Task: estimate the HSE06 hybrid DFT result for monoclinic Co4 Sb3 Sn1 Zr8 (Cm, no. 8) (remark: doubtful: it includes the strain energy of another functional's geometry).
Answer: E$_{f}$ -0.45 eV per atom

Q: What does AM05 give for trigonal Al2 Co6 Ir1 Ni3 (P3m1, no. 156) (remark: doubtful: it includes the strain energy of another functional's geometry)?
A: The E$_{f}$ is -0.11 eV per atom.

Task: estimate the DFT (PBEsol) result for cubic Hf1 Ni4 Zr1 (F$\bar{4}$3m, no. 216).
Answer: E$_{f}$ -0.47 eV per atom

Q: What does DFT-LDA give for rhombohedral Bi2 Cu3 K2 Rb1 (R$\bar{3}$m, no. 166) (remark: doubtful: it includes the strain energy of another functional's geometry)?
A: The E$_{f}$ is -0.07 eV per atom.

Task: estimate the DFT-LDA result for monoclinic C$_{14}$H$_{24}$Si$_{2}$ (C2/m, no. 12) (remark: doubtful: it includes the strain energy of another functional's geometry).
Answer: E$_{f}$ -0.12 eV per atom

Task: estimate the DFT-LDA result for Ni5Cu4Ge2Sb (P3m1) (remark: doubtful: it includes the strain energy of another functional's geometry).
Answer: E$_{f}$ -0.05 eV per atom

Q: What does SCAN+rVV10 give for Cu4Sn2Te5S (Cm) (remark: doubtful: it includes the strain energy of another functional's geometry)?
A: The E$_{f}$ is -0.06 eV per atom.

Task: estimate the r2SCAN meta-GGA result for WNb2O6 (C222) (remark: doubtful: it includes the strain energy of another functional's geometry).
Answer: E$_{f}$ -2.13 eV per atom

Q: What does PET-MAD-S 1.6 (machine-learned potential) give for Mg3Cd2HgTe6 (Cm)?
A: The E$_{f}$ is -0.77 eV per atom.

Task: estimate the AM05 result for rhombohedral N4 Sc3 Zr2 (R$\bar{3}$m, no. 166) (remark: doubtful: it includes the strain energy of another functional's geometry).
Answer: E$_{f}$ -1.98 eV per atom

Q: What does rev-vdW-DF2 give for trigonal Ga6 S1 Se3 Te2 (P3m1, no. 156)?
A: The E$_{f}$ is -0.48 eV per atom.

Task: estimate the r2SCAN meta-GGA result for CoCuAl3 (I4mm) (remark: doubtful: a missing or small moment may come from starting with too little spin, or none).
Answer: E$_{f}$ -0.27 eV per atom

Task: estimate the RPA@r2SCAN result for orthorhombic Bi2 La1 (Cmmm, no. 65) (remark: doubtful: it includes the strain energy of another functional's geometry).
Answer: E$_{f}$ -0.77 eV per atom

Q: What does r2SCAN meta-GGA give for LiNaAl2Se4 (I-42m)?
A: The E$_{f}$ is -1.19 eV per atom.

Task: estimate the HSE06 hybrid DFT result for hexagonal Nb4 Zn3 (P6/mmm, no. 191).
Answer: E$_{f}$ -0.14 eV per atom

Q: What does RPA@r2SCAN give for MgNi2Al (P4/mmm)?
A: The E$_{f}$ is -0.40 eV per atom.